Calculated properties

## CaRhF₆ (R-3)
DFT (r2SCAN) results
net magnetic moment μ: 0.12 μB/atom

## RbScCr₂O₈ (Pnma)
DFT (r2SCAN) results
volume per atom: 15.4 Å3/atom

## SrSnS₂ (Pmn2₁)
r2SCAN+rVV10 results
band gap pressure coefficient: -83.5 meV/GPa
theoretical band-gap deformation potential dE_g/d ln V: 4.01 eV
theoretical dE_g^dir/d ln V: 4.17 eV
incompressibility K: 48.1 GPa

## Sr2NdCu2NbO8 (I4/mcm)
DFT (r2SCAN) results
remark: 4f levels left out
convex hull distance ΔE_hull: 0.0 meV per atom
density: 6.29 g cm⁻³
total magnetization excluding 4f moments: 0.00 μB per formula unit

## HfPt₆Cu₅ (Cmmm)
DFT (r2SCAN) results
unscreened intraband plasma energy: 5.41 eV
minimum principal-axis bare plasma energy ħω_p,min: 4.98 eV
negative of the ratio of the real to the imaginary part of the permittivity at 633 nm: 0.21
solar absorptance at zero transmittance: 37 %
VLT (10 nm film): 24 %
energy width ΔE of the hyperbolic window: 0.00 eV

## YZn₄ (I4/mmm)
DFT (r2SCAN) results
unscreened intraband plasma energy: 4.65 eV
minimum principal-axis bare plasma energy ħω_p,min: 4.20 eV
energy of the lowest-lying plasmon: 13.12 eV
negative of the ratio of the real to the imaginary part of the permittivity at 633 nm: 0.34
solar absorptance at zero transmittance: 34 %
VLT (10 nm film): 17 %

## ZrNb₃ (Immm)
DFT (r2SCAN) results
Zr 4d partial density of states at the Fermi level per eV per Zr atom: 1.13
Nb 4d partial density of states at the Fermi level per eV per Nb atom: 1.34

## MgFe₃Ru₃P₄ (P-6m2)
DFT (r2SCAN) results
E_form: -0.52 eV/atom

## Cs₃OsN₃ (P6₃/m)
r2SCAN+rVV10 results
DOS effective mass md* of the conduction band: 3.7 m_e
effective density of states in the conduction band at 300 K: 1.8e+20 cm⁻³
ΔE to next CB: 0.46 eV
mh*: 4.8 m_e
density of states effective mass of holes: 4.1 m_e
effective density of states at the valence band edge at 300 K: 2.1e+20 cm⁻³

## AgAu₂ (P-3m1)
DFT (r2SCAN) results
abs. cross section per particle volume (small sphere in water, 400–700 nm): 36 μm²/μm³
abs. cross section per particle volume (small sphere in water, 700–1350 nm): 0.88 μm²/μm³

## In₂SiSe₃ (P-1)
r2SCAN+rVV10 results
shortest Si–Se distance: 2.24 Å
shortest In–Se distance: 2.95 Å

## BeICl (C2/m)
r2SCAN+rVV10 results
DOS effective mass md* of the conduction band: 1.9 m_e
effective density of states in the conduction band at 300 K: 6.6e+19 cm⁻³
ΔE to next CB: 0.18 eV
mh*: 5.2 m_e
density of states effective mass of holes: 8.4 m_e
effective density of states at the valence band edge at 300 K: 6.2e+20 cm⁻³